Calculated properties

Calculations on holes in YNbRh2Sb2 in No. 31 with r²SCAN + spin-orbit coupling (remark: The undoped crystal's own electrons and holes change the coefficient by 10 μV/K or more up to 10¹⁸ per cm³ at 600 K and up to 10¹⁹ at 900 K, and the second set's often at heavier doping and lower temperature too. Those values hang on the gap, and on giving electrons and holes the same relaxation time. HSE06 gives these bands a gap of 1.07 eV) yield a Seebeck coefficient at 900 K (doping 1e+18 per cm³) of 72 μV/K, a Seebeck coefficient at 900 K (doping 1e+19 per cm³) of 422 μV/K, a Seebeck coefficient at 900 K (doping 1e+20 per cm³) of 297 μV/K and a Seebeck coefficient at 900 K (doping 1e+21 per cm³) of 152 μV/K.
Calculations on holes in KC3O5N4H in No. 2 with r²SCAN + spin-orbit coupling (remark: The holes are so heavy that they may hop rather than move in bands, which the calculation assumes) yield a highest power factor over relaxation time (300 K) of 1.4 ×10¹⁰ W/(m K² s), a highest power factor over relaxation time (600 K) of 1.5 ×10¹⁰ W/(m K² s) and a highest power factor over relaxation time (900 K) of 1.3 ×10¹⁰ W/(m K² s).
Calculations on Sr2(CN2)F2 in No. 164 with r²SCAN yield an electronic permittivity of 2.55, an ionic permittivity of 4.14, a refractive index of 1.60, a birefringence of 0.180, a reflectance below the gap of 0.053 and an electronic polarisability of 9.55 Å³ per formula unit.
Calculations on CsNa2Cl3·2H2O in No. 15 with r²SCAN yield a rms displacement at 298 K (O, a) of 0.150 Å, a rms displacement at 298 K (O, b) of 0.163 Å, a rms displacement at 298 K (O, c) of 0.172 Å, a rms displacement at 298 K (H, a) of 0.202 Å, a rms displacement at 298 K (H, b) of 0.203 Å and a rms displacement at 298 K (H, c) of 0.218 Å.
Calculations on electrons in Sb2SeS2 in C2/m with HSE06 + spin-orbit coupling yield a Seebeck coefficient at 600 K (doping 1e+18 per cm³) of -575 μV/K, a Seebeck coefficient at 600 K (doping 1e+19 per cm³) of -378 μV/K, a Seebeck coefficient at 600 K (doping 1e+20 per cm³) of -189 μV/K and a Seebeck coefficient at 600 K (doping 1e+21 per cm³) of -37 μV/K.
Calculations on ZnBeTe2 in Pmn21 (at 600 K) with r²SCAN+rVV10 yield a lattice thermal conductivity (a) of 8.7 W/(m K), a lattice thermal conductivity (b) of 6.7 W/(m K) and a lattice thermal conductivity (c) of 7.0 W/(m K).
Calculations on Ag4Hg3Sn2Se9 in No. 1 with r²SCAN and r²SCAN+rVV10 yield a static dielectric constant of 15.7.
Calculations on NaSnP in No. 186 with r²SCAN + spin-orbit coupling (remark: The undoped crystal's own electrons and holes change the coefficient by 10 μV/K or more up to 10¹⁹ per cm³ at 900 K, and the second set's often at heavier doping and lower temperature too. Those values hang on the gap, and on giving electrons and holes the same relaxation time. r2SCAN usually makes a gap too narrow. HSE06 gives these bands a gap of 1.04 eV) yield a undoped Seebeck coefficient with scattering by density of states (600 K) of -403 μV/K and a undoped Seebeck coefficient with scattering by density of states (900 K) of -215 μV/K.